* AgCu2VSe4 [P-42m, no. 111], conduction electrons: r2SCAN+SOC (remark: The undoped crystal's own electrons and holes change the coefficient by 10 μV/K or more up to 10¹⁸ per cm³ at 600 K and up to 10¹⁹ at 900 K, and the second set's often at heavier doping and lower temperature too. Those values, of which some even have their sign reversed, hang on the gap, and on giving electrons and holes the same relaxation time. r2SCAN usually makes a gap too narrow. HSE06 gives these bands a gap of 1.59 eV) S (600 K, doping 1e+18 cm⁻³) -715 μV K⁻¹, S (600 K, doping 1e+19 cm⁻³) -578 μV K⁻¹, S (600 K, doping 1e+20 cm⁻³) -382 μV K⁻¹, S (600 K, doping 1e+21 cm⁻³) -196 μV K⁻¹